Simulation summary

Within MGGAC, the (100) facet of Rb3AuSn4 (Pmmn, #59) (d_slab = 10.6 Å) is found to have an ionization potential of 3.14 eV.
Within GGA-PBEsol, the (110) surface of CoCuAl2 (Fm-3m) (10.2 Å film) is found to have a density of electronic states g(E) within roughly 0.2 eV on either side of the Fermi level of 0.611 states/eV per atom.
Within GGA-PBEsol, Ca3Ag2Ge4 (C2/m) is found to have a mean atomic volume of 21.5 A^3/atom.
Within HSE03, the (110) facet of PdNi4 (I4/m, #87) (d_slab = 8.0 Å) (remark: doubtful: it includes the strain energy of another functional's geometry) is found to have a surface energy σ of 1.58 J/m².